Within DFT-HSE06, ordered Mg₀.₅Zn₀.₅TiPt₂ [R3̄m] is found to have a calculated electronic band gap of 0.00 eV.
Within DFT-HSE06, GeLu₂Se [R3̄m] (lattice fixed to that of Lu₂SiSe) is found to have a calculated electronic band gap of 0.00 eV.
Co₂IrRhZr₄ [Amm2] was studied in HISS, where its calculated electronic band gap equals 0.00 eV.
PtPdTe3Se [P3m1] was studied in DFT-HSE06, where its calculated electronic band gap equals 0.00 eV.
Within evGW@r²SCAN, CsK2Cl3 [P-3m1] is found to have a calculated electronic band gap of 8.97 eV.
CI₂Sc₂ [P3̄m1] (-1% (0001) biaxial strain) was studied in M06-SX, where its calculated electronic band gap equals 0.75 eV.
Within GLLB-SC, SrTiN2O8 [C2/c] (-3.6% biaxial strain in the (100) plane, other dimensions held) is found to have a calculated electronic band gap of 4.09 eV.
Within DFT-HSE06, CuPt-ordered InP₀.₅As₀.₅ is found to have a calculated electronic band gap of 0.56 eV.
chromium monoboride (CrB) [Cmcm] was studied in DFT-HSE06, where its calculated electronic band gap equals 0.00 eV. When CrB (Cmcm) is measured, the band gap is 0 eV (orthorhombic, Bf type, metallic, no gap).
Within HSE12, Ca5MgTe5S [Cm] (+1.5% biaxial strain in the (100) plane, other dimensions held) is found to have a calculated electronic band gap of 2.71 eV.
Ba₄Bi₃LiO₁₂ [Im3̄m] (uniaxially strained by -1% along [111]) was studied in B3PW91, where its calculated electronic band gap equals 2.37 eV.
PtS₄Ta [P2/m] was studied in vdW-DF-cx, where its calculated electronic band gap equals 0.00 eV.
Within vdW-DF2, FeHfHg₄ [F4̄3m] is found to have a calculated electronic band gap of 0.00 eV.
CoFe₅Ga₂ [Pbam] (uniaxially strained by -0.5% along [100]) was studied in DFT-PBEsol, where its calculated electronic band gap equals 0.00 eV.
NbPt [P2/m] (on the lattice of NbRh) was studied in DFT (LDA), where its calculated electronic band gap equals 0.00 eV. When unstrained NbPt (phase not stated) is measured, the band gap is 0 eV (a metal, no gap).
Al₂SSe₂ [Cc] (uniaxially strained by -1% along [001]) was studied in DFT-PBEsol, where its calculated electronic band gap equals 2.53 eV.
stannite Cu2HgSiTe4 [I-42m] was studied in DFT-r2SCAN, where its calculated electronic band gap equals 0.29 eV.
Pb3GeS3Se [R3m] was studied in DFT-HSE06, where its calculated electronic band gap equals 0.79 eV.
Within DFT-PBEsol, Cr₂FeGaN [P4/mmm] (+1.2% (001) biaxial strain) is found to have a calculated electronic band gap of 0.00 eV.
Within DD-r²SCANH, Mg₃SSe₂ [Pm] is found to have a calculated electronic band gap of 4.70 eV.
LaLuP₂ [P4/mmm] was studied in DFT-PBEsol, where its calculated electronic band gap equals 0.00 eV.
Within PBEsol+DMFT, CoGeMn₂ [P4/mmm] (+3% (001) biaxial strain, out-of-plane dimension fixed) is found to have a calculated electronic band gap of 0.00 eV.
Within DFT-HSE06, Au₂CdGeS₄ [Pmn2₁] (+1.6% (100) biaxial strain, out-of-plane dimension fixed) is found to have a calculated electronic band gap of 2.08 eV.
Within DFT-HSE06, Ga₄NP₂Sb [P3m1] is found to have a calculated electronic band gap of 0.00 eV.